Q: What does r²SCAN+rVV10//rev-vdW-DF2 give for the elementary step SiH3N(CH3)2* → N(CH3)2* + SiH3* over the Si termination of TaSi2(10-12) in the presence of preadsorbed bromine (7.9 atoms/nm²) (1.53 nm² of surface per periodic cell) (remark: the same calculation in rev-vdW-DF2 missed its lab check on clean surfaces' barriers; the layer has a lower arrangement that the search missed; the saddle has no imaginary mode on a rigid slab; the surface itself rearranges; the layer rearranges into a higher form than its reference, and a lower one may exist; may include a further rebuilding of the surface; a lower path, on which other bonds change too, may exist; it binds differently on the clean surface)?
A: The change in apparent activation energy relative to the clean surface, both measured from the gas phase is 4.71 eV.

Task: estimate the ωB97M-V//ωB97X-D3(BJ) result for the gas-phase DEA channel yielding iPr⁻ and ScCl2 from Sc(iPr)Cl2 (remark: not checked against measurements; unsure, as CCSD(T) disagrees).
Answer: Eth (thermochemical, 0 K) 2.94 eV

Task: estimate the rev-vdW-DF2 result for Si3H8 adsorbed on Si-terminated C54-TiSi2(111) precovered with 3.9 (Cp) per nm² (1.82 nm² of surface per periodic cell) (remark: this method missed its lab check on clean surfaces; it may split as it lands; the layer has a lower arrangement that the search missed).
Answer: E_ads (negative if bound) -0.45 eV

Q: What does optB88-vdW//rev-vdW-DF2 give for the reaction Hf(HCl)NCl3* → HfNCl3* + HCl* on Hf/N-terminated HfN(100) (remark: the same calculation in rev-vdW-DF2 missed its lab check; freeing the products takes more than this barrier; only an estimate, as no saddle converged; a reactant or product has no intact minimum)?
A: The activation energy from the adsorbed reactant is 0.30 eV.

Task: estimate the rev-vdW-DF2 result for CCO adsorbed on Rh(211) precovered with 3.7 CHC per nm² (1.07 nm² cell).
Answer: adsorbate net charge from Bader charge analysis -0.47 e, ΔΦ (after minus before adsorption) 0.30 eV and highest harmonic wavenumber of the adsorbate 1847 cm^-1

Q: What does r²SCAN-D4/SMD//B3LYP-D4 give for the breaking of the Si-N bond by HF2⁻(aq) in SiN_x modeled as the cluster Si(NH2)3-NH2 (1 additional explicit water molecule(s), etchant 1 mol/L, associative pathway) (remark: this method missed its lab check; with so few waters the separated reactants lie too high, so the etchant seems too reactive)?
A: The relative Gibbs energy of the pre-reactive complex (25 °C, separated reactants as zero) is 19.6 kJ/mol, the Gibbs free energy of the first transition state (Si-F bond formation) relative to the separated reactants at 25 °C is 51.6 kJ/mol, the ΔG of the adduct intermediate with respect to the separate reactants at 25 °C is -11.6 kJ/mol, the G(TS2) − G(separated reactants) for the Si–N bond-breaking step at 25 °C is 13.7 kJ/mol and the ΔGPC relative to isolated reactants (T = 25 °C) is -43.2 kJ/mol.

Q: What does HSE06 hybrid DFT give for Ge on Y's site next to interstitial H in cubic Y2O3 in Ia-3 (in its lowest form at each charge) (remark: its two charges lie on unlike sites or axes; not checked against measurements)?
A: The (2+/0) defect level above the top of the valence band is 3.29 eV, the shift per unit pressure of the (+2/0) defect level measured from the valence band edge, ET − EV is 44 meV/GPa and the pressure coefficient of the depth of the (+2/0) charge transition level below the conduction band edge is -15 meV/GPa.

Task: estimate the rev-vdW-DF2 result for ZrCl4 adsorbed on bare IrO2(110) (coverage 0.83 per nm², reacted: split into ZrCl3 (on Ir and O) and Cl (on Ir), 1 Zr-Cl bond opened) (remark: the same calculation in r2SCAN+rVV10 missed its lab check; the thin slab distorts; other products may be lower).
Answer: reactive chemisorption energy, gas-phase reference (negative = exothermic) -5.25 eV

Task: estimate the CCSD(T)//ωB97X-D3(BJ) result for the ionizing electron–NbCl5(AsH3) collision in the gas phase that yields the NbCl5 cation, a neutral AsH3 fragment and 2 free electrons (remark: not checked against measurements).
Answer: Eth (thermochemical, 0 K) 10.65 eV

Q: What does HSE06 on r²SCAN+rVV10 geometries give for Ruddlesden-Popper Sr4Ti3O10 in which La occupies 2 of the Sr sites and Sc occupies 2 of the Ti sites in each 2-formula-unit cell (lowest-energy config. found, stress σ = 0, s.g. P1) (remark: not checked against measurements; the Ruddlesden-Popper cell can't hold tilts that may lower it)?
A: The calculated energy band gap is 3.62 eV.

Task: estimate the r²SCAN+rVV10//rev-vdW-DF2 result for CH2CH2I adsorbed on Mo(110) with a precoverage of 1.8 CH2CHCHCH2 nm⁻² (1.12 nm² of surface per periodic cell) (remark: the same calculation in rev-vdW-DF2 missed its lab check on clean surfaces; an adsorbed state may be short-lived; the layer has a lower arrangement that the search missed).
Answer: energy of formation from CH4(g), HI(g) and H2(g) 0.29 eV

Task: estimate the HSE06 hybrid DFT result for interstitial Pd in wurtzite ZnO in P63mc (in the lowest form on its migration path) (remark: a rival form or path lies close; not checked against measurements).
Answer: Ω_rel at q = 0 19.2 Å^3

Task: estimate the optB86b-vdW result for a bilayer of GaSe-type Ga2SSe (Se-Ga-Ga-S from the bottom) on GaSe in AbbA CbbC stacking (sites lettered from the bottom, anions in capitals, strained to a common lattice) (remark: not checked against measurements).
Answer: change in electrostatic potential from the bottom vacuum to the top vacuum -263.5 mV, in-plane rigid-layer mode frequency 13.9 cm^-1 and rigid-layer LBM frequency 25.1 cm^-1

Task: estimate the r²SCAN+rVV10//rev-vdW-DF2 result for SiH3SiHSiH3 adsorbed on Ni-terminated δ-Ni2Si(100) (axes b < a < c) precovered with 5.7 Cl per nm² (1.05 nm² cell) (remark: the same calculation in rev-vdW-DF2 missed its lab check on clean surfaces).
Answer: energy of formation from SiH4(g) and H2(g) -1.84 eV

Task: estimate the transition-state theory on RPBE with r²SCAN+rVV10's prefactor result for a single Rh atom adsorbed at the B step edge (triangular microfacet) of Ag(111) (remark: the same calculation in r2SCAN+rVV10 missed its lab check on barriers; the adatom is metastable, as it's lower once it enters or rearranges the surface; the prefactor is assumed, and may be tenfold off; only a scale, as the barrier is under 3 kT).
Answer: step-edge exchange rate per path for adatom descent at 25 °C 1.7e+12 s⁻¹, step-edge exchange rate per path for adatom descent at 100 °C 1.8e+12 s⁻¹, step-edge exchange rate per path for adatom descent at 250 °C 1.9e+12 s⁻¹ and step-edge exchange rate per path for adatom descent at 400 °C 1.9e+12 s⁻¹

Task: estimate the DFT (PBEsol) result for tin-doped HfO2 in the polar Pca2_1 phase, Sn on 6.25% of cation sites (ε_biax = 0%, (001) film, one Hf30Sn2O64 SQS, monodomain, axes: 1 long, 3 along P (P = 0 in fluorite)) (remark: not checked against measurements).
Answer: stress-form piezoelectric constant (e33) -1.54 C/m², stress-form piezoelectric constant (e31) -1.95 C/m², stress-form piezoelectric constant (e32) -1.51 C/m², stress-form piezoelectric constant (e15) -0.30 C/m² and stress-form piezoelectric constant (e24) 0.60 C/m²

Task: estimate the PBE0-D3(BJ) on r²SCAN+rVV10 geometries result for one Ar atom in amorphous Ga2O3 (at one cell's bottleneck, in a ring of 5 Ga and 5 O atoms, centred 1.69 Å from the nearest atom of the undisturbed glass, closest contact Ar to O 2.38 Å) (remark: not checked against measurements; a learned potential made the glass; bonds of the glass change).
Answer: permeation energy barrier ΔE_perm (top of the easiest pathway through the glass, with the free gas as zero) 4.13 eV and energy barrier for diffusion along the easiest path through the glass (highest point minus lowest-energy site) 3.02 eV

Q: What does r²SCAN on r²SCAN+rVV10 geometries give for an O atom (bonded to C, and to Ru of the surface) of intact adsorbed Ru(acac)3 on bare (0001)-oriented ruthenium surface (0.63 nm⁻² coverage) (remark: partly dissociated, with a bond stretched by over 18%)?
A: The ground-state QTAIM charge of O is -1.10 e, the QTAIM charge of O in the presence of the core hole, including the hole's charge is -0.72 e and the ΔN_Bader of the adsorbate (core-hole state minus ground state, overestimates charge transfer) is 0.78.

Task: estimate the HSE06 hybrid DFT result for P on the In site in InP (spin state with total moment 0 μB for defect charge +2 and 1 μB for defect charge +1) (remark: such values missed their lab check).
Answer: emission FWHM at 0 K for hole capture in charge state +1 0.23 eV

Task: estimate the r2SCAN meta-GGA result for an ordered alloy with magnesium at a site fraction x = 1/16 on the germanium sublattice of Ge in Fd-3m (Ge15Mg (F-43m), uncharged cell) (remark: good to about 1 Å³).
Answer: ΔV per Mg atom vs. the undoped host 10.3 Å^3

Task: estimate the r2SCAN meta-GGA result for an O atom (bonded to 1 In and 3 Zn; 2.57 Å from the defect) at two interstitial H from a split H2 (charge 0; as one H on metal and a hydroxyl; the metals nearest to either H are Zn at 1.7 Å, Zn at 1.8 Å, Zn at 2.2 Å, In at 2.6 Å and In at 2.8 Å) in amorphous In-Ga-Zn oxide (In:Ga:Zn = 2:1:3) (remark: such values missed their lab check; a learned potential made the glass).
Answer: NQCC C_Q for ¹⁷O -2.12 MHz and electric field gradient asymmetry parameter 0.83

Q: What does HSE06-D3(BJ)//r²SCAN+rVV10 give for the reaction NH2(g) + H* → NH3(g) (abstraction by a radical) at a surface N adatom on H-covered GaN(0001)-2×2 with N adatoms (1.05 nm² cell) (remark: not checked against measurements; the surface has already gained unpaired spins)?
A: The adsorption energy of the reactant before it reacts (negative values mean binding) is -1.69 eV.

Q: What does DD-PBE0 on HSE06 geometries give for substitutional Mg on the Si site next to substitutional Sn on the Si site in α-quartz SiO2 in P3221 (charge -1, spin 1/2, about C1 symmetry, nucleus: Mg with 4 O at 1.82 to 2.01 Å, part of the defect, 2.01 Å from the atom with the most spin) (remark: HSE06, which gave the structure, may spread the hole too far)?
A: The ²⁵Mg quadrupolar coupling constant CQ is 22.9 MHz and the Voronoi atomic spin population ρ is -0.009 electrons.

Q: What does optB86b-vdW on r²SCAN geometries give for substitutional Sc on the Ru site in tetragonal Ru2Al3 in I4/mmm (chemical potentials bounded by the elemental phases or spontaneous vacancy formation, competing compounds not considered) (remark: not checked against measurements)?
A: The Sc impurity formation energy in the Ru-rich limit, referenced to bulk Sc is 1.19 eV and the Sc impurity formation energy in the Al-rich limit, referenced to bulk Sc is -0.48 eV.